Computed values

* CdF$_{4}$Rb$_{2}$(001) surface (No. 139), film thickness 6.9 Å: PBEsol+D3 electron affinity 1.43 eV
* PRuTi(10-10) surface (No. 189), film thickness 21.5 Å: r²SCAN+SOC (remark: doubtful: it includes the strain energy of another functional's geometry) surface energy 2.49 J/m²
* ordered Mg$_{0.5}$Zn$_{0.5}$Se(100) surface (No. 31), film thickness 8.2 Å: r2SCAN meta-GGA surface energy 0.47 J/m²
* CuGeAsS (R3m), (11-20) surface, 9.6 Å film: r²SCAN+SOC (remark: doubtful: it includes the strain energy of another functional's geometry) surface energy 0.63 J/m²
* Mo$_{6}$Ta$_{5}$Zr(001) surface (No. 71), film thickness 13.6 Å: HSE03 (remark: doubtful: it includes the strain energy of another functional's geometry) surface energy 2.92 J/m²
* PtPd2Ge4 (R-3m), (10-11) surface, 13.5 Å film: r²SCAN+SOC density of states within about 0.2 eV of the Fermi level 0.360 states/eV per atom
* GePd$_{3}$ (No. 140), Cu on the Pd site (13-fold site), on 1 of 24 sublattice sites: r²SCAN+D3(BJ)-ATM density of states within about 0.4 eV of the Fermi level 0.282 states/eV per atom
* AlIrRhZn(110) surface (No. 216), film thickness 6.3 Å: PBEsol+DMFT largest lasting moment of a d shell in the paramagnet 0.105 μB, largest instantaneous moment of a d shell 1.122 μB, mass enhancement of the quasiparticles 1.078
* BaBi$_{5}$(100) surface (No. 71), film thickness 10.1 Å: WC work function 3.57 eV
* CTi$_{2}$Tl (No. 194), N on the C site, on 1 of 8 sublattice sites: DFT (PBEsol) density of states within about 0.4 eV of the Fermi level 0.368 states/eV per atom
* FrAgSnCl6 (P312): r2SCAN meta-GGA electron effective mass 1.06 electron masses
* Ir$_{3}$S$_{8}$ (No. 148), O on the S site (3-fold site), on 1 of 24 sublattice sites: HSE06 hybrid DFT (remark: doubtful: the cells may differ in a second way, such as a distortion that only some of them made, so their differences needn't come from the stated change) density of states within about 0.4 eV of the Fermi level 0.119 states/eV per atom
* AgAuGaSc, slab cut parallel to the (110) plane, ~9 Å thick: BEEF-vdW work function 4.23 eV
* CoFe$_{5}$Ge$_{6}$ (No. 10): DFT (PBEsol) density of states within about 0.4 eV of the Fermi level 0.792 states/eV per atom, spin polarisation near the Fermi level -50.10 %, largest spin moment on one atom 1.444 μB
* Mo$_{2}$O$_{9}$Zn$_{3}$ (No. 11), Hf on the Mo site (site 2 of 2), on 1 of 4 sublattice sites: DFT (PBEsol) (remark: doubtful: the cell isn't fully relaxed) substitution energy 1.32 eV
* Sn3Te2S2 (C2/m): PET-OMAD-S (machine-learned potential) shear modulus (Hill average) 16.16 GPa, Young's modulus (Hill average) 41.20 GPa, Poisson's ratio (Hill average) 0.275, longitudinal speed of sound in a polycrystal 3.018 km/s, transverse speed of sound in a polycrystal 1.682 km/s, elastic Debye temperature 183.5 K
* Al$_{4}$AuBa$_{2}$Ga$_{3}$ (No. 115), Sr on the Ba site, on 1 of 8 sublattice sites: r2SCAN meta-GGA density of states within about 0.4 eV of the Fermi level 0.317 states/eV per atom
* AlF$_{6}$In$_{2}$ (No. 12), O on the F site (2-fold site), with 8.33% oxygen: r2SCAN meta-GGA (remark: doubtful: the average over energy may be far from the value at the Fermi level itself, and can even change the other way) density of states within about 0.4 eV of the Fermi level 0.148 states/eV per atom
* AgAuSn$_{2}$ (No. 11): HSE06 hybrid DFT (remark: doubtful: it includes the strain energy of another functional's geometry) formation energy 0.00 eV per atom
* Ag$_{2}$In (No. 189), Cd on the In site (site 1 of 2), on 1 of 9 sublattice sites: GAM (remark: doubtful: it includes the strain energy of another functional's geometry) substitution energy -0.21 eV
* InTi$_{3}$ (No. 223), neutral In vacancy, 32-atom host supercell, Ti-rich regime: OFR2 (remark: doubtful: it includes the strain energy of another functional's geometry) formation energy 3.13 eV
* LiCu2AgZrSe4 (P-42m): DFT (PBEsol) (remark: doubtful: the cell and its end members may not have kept one structure) energy of mixing from LiAg3ZrSe4 and LiCu3ZrSe4 in the P-43m structure -12.70 meV/atom
* AlC$_{2}$Hf$_{3}$ MAX phase, neutral Hf vacancy (3-fold site), cell size N$_{atoms}$ = 36: DFT-LDA density of states within about 0.4 eV of the Fermi level 0.306 states/eV per atom
* Au$_{3}$Ni$_{2}$PdSn$_{6}$(10-10) surface (No. 164), film thickness 3.6 Å: HSEsol computed band gap 0.00 eV
* La8RuIrPt2 (P2/m), neutral Ir-on-Pt antisite, 24-atom cell, from the pure elements: DFT (PBEsol) formation energy 0.49 eV
* Sc6Ru5Ge (Immm), (001) surface, 13.5 Å film: HSE06 hybrid DFT work function 4.03 eV
* RbSbTe2 (R3m), (11-20) surface, 6.7 Å film: DFT (PBEsol) ionization energy 4.10 eV
* Mg2SSe (Pmn21): HSEsol volume 23.9 Å³ per atom
* Cd$_{2}$Hg$_{2}$Te$_{5}$Zn(100) surface (No. 119), film thickness 6.8 Å: DFT (PBEsol) surface energy 0.26 J/m²
* Cs2Sr2AsBi (P4mm), Sn substituting for Bi, 1 in 4: DFT (PBEsol) net spin moment of the cell 1 μB, largest spin moment on one atom 0.394 μB
* ordered WSe$_{0.5}$Te$_{1.5}$ (No. 26), atomically thin sheet, thickness of 3 layers: HSE06 hybrid DFT (remark: doubtful) electron affinity 3.36 eV
* cubic double perovskite strontium gallium tantalate: vdW-DF2 computed widest gap near the Fermi level 4.013 eV, computed gap between filled and empty levels 4.013 eV